{"compound": "single adatom of Ru on Cu(100) with one quarter of its top-layer sites taken by Ag", "method": "r2SCAN+rVV10", "remark": "the adatom is metastable, as it's lower once it enters or rearranges the surface; the added element's arrangement is assumed", "energy change when the adatom swaps with a surface atom [eV]": -0.571}
{"compound": "a single Mo adatom on Co(0001) with Pb in a quarter of its top layer", "method": "RPBE", "remark": "the adatom is metastable, as it's lower once it enters or rearranges the surface; the added element's arrangement is assumed", "energy change when the adatom swaps with a surface atom [eV]": -1.632}